First-principles data

[r²SCAN] Cd2ZnTe3 (P3m1): G_VRH = 16.78 GPa, polycrystalline Young's modulus (Hill) = 44.52 GPa, second-order elastic constant C11 = 67.48 GPa, second-order elastic constant C12 = 30.39 GPa, second-order elastic constant C13 = 27.85 GPa
[GW (G₀W₀@PBE)] 1T-SnSe2 (P-3m1), uniaxial [1-100] strain of -1.5%: calculated band gap = 0.69 eV; vs measured: unstrained SnSe2 (CdI2 type (C6), P-3m1): band gap = 1.0 eV (indirect)
[HSEsol] FeCo3S8 (R-3), +2% biaxial strain in (0001), no Poisson relaxation: magnetic moment = 0.25 μB per atom
[LDA] SiO2 (P1), +2% biaxial strain in (001), no Poisson relaxation (remark: doubtful): m_h* (harmonic average over directions) = 4.386 m_0
[r²SCAN] TaMnB4 (R3m) (remark: doubtful: it includes the strain energy of another functional's geometry): ΔH_f = -0.43 eV/atom
[GGA-PBEsol] rock-salt ScN (Fm-3m): unit cell dimension a = 4.473 Å, density ρ = 4.377 g cm⁻³, average nearest-neighbor distance = 2.236 Å, distance from scandium to the closest atom in its first coordination shell = 2.236 Å, largest Sc–ligand distance in the first coordination shell = 2.236 Å; vs measured: a = 4.502 Å (rocksalt), density = 4.21 g/cm³ (cubic, theoretical (fully dense) density)
[GGA-PBE] CoCO3 (R-3c), opposite spins on successive (10-10) layers: magnetic moment = 0.00 μB per atom
[LDA] InAuPdSn (F-43m): DOS near E_F (about ±0.2 eV) = 0.513 states/eV per atom, avg. Fermi velocity v_F = 7.404 10⁵ m/s
[SevenNet-l3i5 (machine-learned potential)] Ge2BiSb3Te8 (Cm), uniaxial [010] strain of +3%: volume per atom = 31.2 Å^3/atom
[r2SCAN+D4] trigonal Te (P3_121), uniaxial [1-100] strain of -4.5%: lowest zone-center optical phonon frequency (negative if imaginary) = 83.42 cm^-1
[LDA] PtAl2 (I4/mmm): DOS near E_F (about ±0.2 eV) = 0.234 states/eV per atom, avg. Fermi velocity v_F = 9.673 10⁵ m/s
[LDA] Sb2STe2 (R3m), (0001)-plane biaxial strain: +0.5% (remark: doubtful: the k-points may have missed a band edge, or a crossing of bands): calculated band gap = 0.22 eV
[GGA-PBEsol] Nb2AlC MAX phase: volume per atom = 14.3 Å^3/atom
[r2SCANh] MgCdTe2 (R3m): calculated band gap = 2.42 eV
[SCAN] Ti2Nb (P-3m1) (remark: doubtful: it includes the strain energy of another functional's geometry): ΔH_f = 0.11 eV/atom
[GGA-PBE] ZnSiN2 (P3m1), at 6 GPa: unit cell dimension a = 3.041 Å, unit cell dimension c = 5.214 Å, density ρ = 4.832 g cm⁻³, average nearest-neighbor distance = 1.781 Å, distance from nitrogen to the closest atom in its first coordination shell = 1.654 Å, largest N–ligand distance in the first coordination shell = 2.075 Å